With r2SCAN, we obtain for a (100)-oriented surface of monoclinic InAl2Sb3 (C2, No. 5) (20.0 Å film) an ionization energy of 4.94 eV.
With r2SCAN, we obtain for a (11-20)-oriented surface of hexagonal La2Ni2AsP (P-6m2, No. 187) (6.1 Å film) an ionization energy of 3.36 eV.
Calculations on a (110)-oriented surface of orthorhombic Tl2Cu2GeTe4 (Fmm2, No. 42) (4.1 Å film) with HISS yield an ionization energy of 5.67 eV.
Calculations on a sheet of GeAsSe with HISS yield an ionization energy of 5.70 eV.
Calculations on a (11-20)-oriented surface of trigonal TiSi2C3 (P3m1, No. 156) (7.8 Å film) with r²SCAN+rVV10 yield an ionization energy of 4.73 eV.
Calculations on a (110)-oriented surface of orthorhombic copper(II) molybdate (CuMoO4) (Cmcm, No. 63) (9.6 Å film) with HSE06 (remark: doubtful) yield an ionization energy of 6.13 eV.
Calculations on a (11-20)-oriented surface of rhombohedral Ga4AlN2P3 (R3m, No. 160) (5.4 Å film) with r²SCAN+SOC yield an ionization energy of 5.48 eV.
Calculations on a nanosheet of monoclinic SnPtS2Se2 (Cm, No. 8) (1 layer) with HISS (remark: doubtful) yield an ionization energy of 6.32 eV.
Calculations on a (110)-oriented surface of tetragonal Sc3BC3 (P4/mmm, No. 123) (4.7 Å film) with r2SCAN yield an ionization energy of 3.54 eV.
Calculations on the (100) surface of BaIn2Te4 (I422) (8.5 Å film) with r²SCAN+D3(BJ)-ATM yield an ionization energy of 5.76 eV.
Calculations on a nanosheet of orthorhombic vanadium disulfide (VS2) (Cmce, No. 64) (2 layers) with r²SCAN+D3(BJ) yield an ionization energy of 5.90 eV.
Calculations on a (001)-oriented surface of orthorhombic barium metasilicate (18.7 Å film) with PBEsol yield an ionization energy of 5.05 eV.
With PBEsol, we obtain for a (010)-oriented surface of monoclinic InTeS (P2_1/c, No. 14) (10.4 Å film) an ionization energy of 5.40 eV.
Calculations on the (001) surface of K2SbBr5 (C2) (15.7 Å film) with PBEsol yield an ionization energy of 5.63 eV.
Calculations on the (110) surface of MgZrN2 (I41/amd) (7.9 Å film) with PBEsol yield an ionization energy of 3.77 eV.
Calculations on the (110) surface of LiAlO2 (I41/amd) (6.9 Å film) with LAK yield an ionization energy of 5.86 eV.